First-principles data

Q: What does r2SCAN+U give for FrU(PO4)2 (P-3m1)?
A: The calculated least direct gap is 2.61 eV and the calculated band gap with spin-orbit coupling is 2.33 eV.

Q: What does HSE06 hybrid DFT give for FeGd2LiO6 (R-3)?
A: The calculated least direct gap is 2.82 eV.

Q: What does HSE06 hybrid DFT give for MgAsS3 (C2/m)?
A: The calculated least direct gap is 3.21 eV and the calculated band gap with spin-orbit coupling is 3.17 eV.

Q: What does HSE06 hybrid DFT give for Li7VAs4 (C2/c)?
A: The calculated least direct gap is 1.82 eV and the calculated band gap with spin-orbit coupling is 1.67 eV.

Task: estimate the HSE06 hybrid DFT result for Au2BaGeSeS3 (P1).
Answer: calculated least direct gap 1.57 eV, calculated band gap with spin-orbit coupling 1.44 eV and calculated least direct gap with spin-orbit coupling 1.54 eV

Task: estimate the r2SCAN+U result for VZnAs2O7 (P2_1/c).
Answer: calculated least direct gap 2.13 eV

Task: estimate the HSE06 hybrid DFT result for TiIn2BaF8 (P2/m).
Answer: calculated least direct gap 2.50 eV and calculated band gap with spin-orbit coupling 2.40 eV

Q: What does HSE06 hybrid DFT give for HgCa3Br8 (R-3m)?
A: The calculated least direct gap is 2.85 eV, the calculated band gap with spin-orbit coupling is 2.79 eV and the calculated least direct gap with spin-orbit coupling is 2.79 eV.

Q: What does HSE06 hybrid DFT give for PtAgCl6 (C2/c)?
A: The calculated least direct gap is 0.81 eV.

Task: estimate the HSE06 hybrid DFT result for KOsOBr4 (C2/m).
Answer: calculated least direct gap 0.38 eV

Task: estimate the r2SCAN+rVV10 result for C24H16Cl4Cu2FeN8 (P-1).
Answer: calculated least direct gap 1.79 eV

Task: estimate the HSE06 hybrid DFT result for CdIrNaH6 (F-43m).
Answer: calculated least direct gap 5.15 eV, calculated band gap with spin-orbit coupling 4.58 eV and calculated least direct gap with spin-orbit coupling 4.88 eV

Q: What does r2SCAN+U give for NiGeB2O6 (R-3)?
A: The calculated least direct gap is 4.61 eV.

Task: estimate the HSE06 hybrid DFT result for LiH3F4 (R-3c).
Answer: calculated least direct gap 10.34 eV and calculated band gap with spin-orbit coupling 10.34 eV

Task: estimate the HSE06 hybrid DFT result for BaCuTeO6 (P312).
Answer: calculated least direct gap 1.74 eV and calculated band gap with spin-orbit coupling 1.61 eV

Q: What does HSE06 hybrid DFT give for RbTl2UBr6 (R3)?
A: The calculated least direct gap is 3.09 eV.

Q: What does r2SCAN meta-GGA give for Al2CuLi3O6 (C2/m)?
A: The calculated least direct gap is 1.55 eV.

Q: What does HSE06 hybrid DFT give for α-VO(HPO4)·2H2O?
A: The calculated least direct gap is 3.55 eV.

Task: estimate the HSE06 hybrid DFT result for BiPbTlS3 (P2_1/m).
Answer: calculated least direct gap 1.00 eV, calculated band gap with spin-orbit coupling 0.49 eV and calculated least direct gap with spin-orbit coupling 0.49 eV

Task: estimate the r2SCAN meta-GGA result for Ga2Se2S (Cc).
Answer: calculated least direct gap 1.65 eV

In experiments on HfO2 (monoclinic, P21/c), the band gap is 5.7 eV. In experiments on HfO2 (phase not stated), the smallest direct gap is 5.9 eV.
Q: What does HSE06 hybrid DFT give for HfO2 (Pmn2_1)?
A: The calculated least direct gap is 5.80 eV, the calculated band gap with spin-orbit coupling is 5.44 eV and the calculated least direct gap with spin-orbit coupling is 5.68 eV.

Q: What does HSE06 hybrid DFT give for SrMgBr4 (P2/m)?
A: The calculated least direct gap is 4.86 eV and the calculated band gap with spin-orbit coupling is 4.77 eV.

Q: What does HSE06 hybrid DFT give for NpAgNa2O6 (C2/m) (remark: Its Ag is formally divalent, but has no moment here. Opposed spins weren't tried, and may lie lower and have a far wider gap, so this state and its values may be false)?
A: The calculated least direct gap is 2.04 eV, the calculated band gap with spin-orbit coupling is 1.71 eV and the calculated least direct gap with spin-orbit coupling is 1.93 eV.

Task: estimate the HSE06 hybrid DFT result for AcYNa2F8 (I-4m2).
Answer: calculated least direct gap 8.75 eV, calculated band gap with spin-orbit coupling 8.57 eV and calculated least direct gap with spin-orbit coupling 8.74 eV